Calculated properties

InGaZnO<sub>4</sub> quenched into the amorphous state at 3 K ps⁻¹, O atom (bonded to 1 In, 1 Ga and 1 Zn; 2.71 Å from the defect) at an O vacancy holding one H (charge -1; as H on metal; the missing O was bonded to 1 In and 2 Ga; nearest metals Ga at 1.6 Å, In at 1.6 Å, Ga at 2.2 Å, In at 3.1 Å and Ga at 3.6 Å) by LAK on r2SCAN geometries (remark: such values missed their lab check; a learned potential made the glass; metals trap two of the electrons, and in HSE06 such forms are almost never as stable as charge +1) → nuclear quadrupole coupling constant C_Q of ¹⁷O 4.03 MHz
*(CH3)2NNH2 → *CH3N(CH2)NH2 + *H on Ir(111) predosed with fluorine to 11.6 atoms nm⁻², 1.03 nm² surface supercell by r2SCAN+rVV10//rev-vdW-DF2 (remark: the same calculation in rev-vdW-DF2 missed its lab check on clean surfaces' barriers) → forward activation barrier from the adsorbed reactant 0.32 eV, transition-state destabilisation relative to the clean surface, both energies referenced to the gas (positive = less stable) -2.73 eV
amorphous Al<sub>2</sub>O<sub>3</sub> with 7.2 OH/nm², reaction AlMe3 → AlMe2* + Me* (AlMe3 = trimethylaluminium) at a full inhibitor layer of acetic acid (bound by AcOH + OH* → C2H3O2* + H2O; 5.4 per nm²), less one molecule per cell,, supercell area of 1.11 nm² by rev-vdW-DF2//r2SCAN+rVV10 (remark: not checked against measurements; from a constrained structure, not a true saddle; one patch of a glass that a learned potential made; the reference layer relaxed to a lower form; the slab has a lower form) → ΔE<sub>TS</sub> (vs. separated reactants) 1.04 eV, barrier height measured from the adsorbed state 2.29 eV, ΔE<sub>TS</sub>, inhibited minus uninhibited surface, each at its best site 2.07 eV
clean GaN(10-10), band of the antisymmetric Ga-N stretch of NH bonded to three Ga (mixed with the skeletal bend at NH bonded to three Ga; 2 modes per cell) at the reacting site after the step H2O(g) → OH* + H* (at two bonded surface atoms (bare Ga and bare N)), simulation cell of 1.3 nm² by PBEsol (remark: the product may have lower forms; less sure, as it couples to atoms that were held) → ω<sub>harm</sub> (intensity-weighted mean) 572 cm⁻¹